Simulation summary

1. Fr3GeS3 [C2/m, no. 12]: r²SCAN+rVV10 electron density of states mass 1.1 m_e, effective density of conduction states at 300 K 2.8e+19 per cm³, distance to the next conduction band 0.52 eV, hole mass 1.5 m_e, hole density of states mass 2.1 m_e, effective density of valence states at 300 K 7.4e+19 per cm³
2. C18S2F10 [P-1]: r²SCAN+rVV10 shifted to the HSE06 gap refractive index at long wavelengths 1.97, electronic permittivity 3.90, refractive index at 589 nm 2.11, birefringence at long wavelengths 0.802, birefringence at 589 nm 0.997, Abbe number 8.0
3. Pd8Cu3Au8 [P-1]: DFT-r2SCAN nearest neighbours (Pd–Cu) 2.71 Å, nearest neighbours (Pd–Au) 2.72 Å, nearest neighbours (Cu–Au) 2.73 Å, nearest neighbours (Pd–Pd) 2.75 Å
4. Cs2F2ITl [P4/mmm, no. 123]: r²SCAN+rVV10 nearest neighbours (Tl–F) 2.53 Å, nearest neighbours (Cs–F) 3.12 Å, nearest neighbours (Tl–I) 3.82 Å
5. Y3BiO7 [Cmcm]: DFT-r2SCAN electron effective mass 0.73 m_e
6. LaPd4Ga6 [P-6m2]: DFT-r2SCAN interband ε2 (0.5 eV) 97, interband ε2 (0.75 eV) 75, interband ε2 (1 eV) 47, interband ε2 (1.25 eV) 35, interband ε2 (1.5 eV) 26, interband ε2 (2 eV) 15
7. Ag2Na2Sb2Sr [R-3m, no. 166]: r²SCAN+rVV10 electrons per atom (filled shells, Ag 4d) 9.9, band centre from the valence band top (filled shells, Ag 4d) -5.18 eV, electrons per atom (filled shells, Sb 5s) 1.7, band centre from the valence band top (filled shells, Sb 5s) -9.68 eV, electrons per atom (filled shells, Sb 5p) 4.6, band centre from the valence band top (filled shells, Sb 5p) -2.52 eV
8. As2Bi2MnNi7 [I4/mmm, no. 139]: DFT-r2SCAN quadrupole coupling size (Bi) 211 MHz, highest NQR line (Bi) 35.2 MHz, field gradient Vzz (As) -6.88 ×10²¹ V/m², field gradient's asymmetry (As) 0.00, quadrupole coupling size (As) 51.7 MHz, highest NQR line (As) 25.9 MHz
9. InMoZr6 [R-3, no. 148]: DFT-r2SCAN nearest neighbours (Zr–Mo) 2.79 Å, nearest neighbours (Zr–In) 3.14 Å
10. Au2Ca8Mg [C2/m, no. 12]: DFT-r2SCAN nearest neighbours (Ca–Au) 3.09 Å, nearest neighbours (Ca–Mg) 3.42 Å
11. BaCu9Ge4 [I4/mcm]: DFT-r2SCAN absorption of a small sphere in water (400 to 700 nm) 16 μm²/μm³, absorption of a small sphere in water (700 to 1350 nm) 3.8 μm²/μm³
12. BaCaMgTe3 [Cmcm]: r²SCAN+rVV10 electron mass (along a) 0.28 m_e, electron mass (along b) 0.56 m_e, electron mass (along c) 0.67 m_e